Simulation summary

Task: estimate the r²SCAN result for the (001) surface of Zr2CuSi4 [Cmcm] (7.3 Å film).
Answer: surface energy γ 1.82 J m-2

Q: What does r2SCAN+rVV10 give for the (010) surface of Ni3Sn2Sb2 [Cm] (8.1 Å film)?
A: The surface energy γ is 1.14 J m-2.

Q: What does LDA give for a (100) slab of intermetallic BaMg₂AuAg [No. 107] (t_film = 8.9 Å) (remark: doubtful: it includes the strain energy of another functional's geometry)?
A: The surface energy γ is 1.00 J m-2.

Task: estimate the WC result for a (100) slab of CsHO [No. 62] (t_film = 8.8 Å) (remark: doubtful: it includes the strain energy of another functional's geometry).
Answer: surface energy γ 0.25 J m-2

Task: estimate the r²SCAN result for a (110) slab of thallium indium iodide (Tl₃In₂I₅) [No. 12] (t_film = 9.2 Å).
Answer: surface energy γ 0.15 J m-2

Task: estimate the HSE06 result for the (110) surface of Rh2Sn [Pnma] (6.7 Å film) (remark: doubtful: it includes the strain energy of another functional's geometry).
Answer: surface energy γ 1.76 J m-2

Q: What does vdW-DF3-opt2 give for a (100) slab of lanthanum silver copper germanide (LaAgCuGe₂) [No. 119] (t_film = 6.4 Å) (remark: doubtful: it includes the strain energy of another functional's geometry)?
A: The surface energy γ is 1.38 J m-2.

Task: estimate the SOGGA result for a (100) slab of intermetallic BaZn₂Bi₂ [No. 139] (t_film = 5.0 Å) (remark: doubtful: it includes the strain energy of another functional's geometry).
Answer: surface energy γ 0.59 J m-2

Task: estimate the SG4 result for a (101̄1) slab of Po [No. 166] (t_film = 13.1 Å).
Answer: surface energy γ 0.24 J m-2

Q: What does MEAM (force field) give for a (100) slab of intermetallic VNi₃ [No. 59] (t_film = 4.0 Å)?
A: The surface energy γ is 2.00 J m-2.

Task: estimate the SevenNet-l3i5 (machine-learned potential) result for the (100) surface of Co4Ni3 [Immm] (6.1 Å film).
Answer: surface energy γ 2.90 J m-2

Task: estimate the r2SCAN+SOC result for the (10-11) surface of Ta6Zn7 [R-3m] (8.5 Å film) (remark: doubtful: it includes the strain energy of another functional's geometry).
Answer: surface energy γ 2.59 J m-2

Q: What does r2SCAN+rVV10 give for a (101̄0) slab of intermetallic WCo₄Al [No. 164] (t_film = 8.0 Å)?
A: The surface energy γ is 2.69 J m-2.

Q: What does PBEsol give for a (112̄0) slab of Sc₂SeSi [No. 166] (t_film = 7.6 Å)?
A: The surface energy γ is 1.39 J m-2.

Q: What does HSE06 give for a (100) slab of intermetallic Ir₈Cu [No. 139] (t_film = 16.2 Å) (remark: doubtful: it includes the strain energy of another functional's geometry)?
A: The surface energy γ is 3.19 J m-2.

Task: estimate the PBEsol result for a (001) slab of tungsten nickel silicide (WNiSi) [No. 62] (t_film = 3.5 Å).
Answer: surface energy γ 2.63 J m-2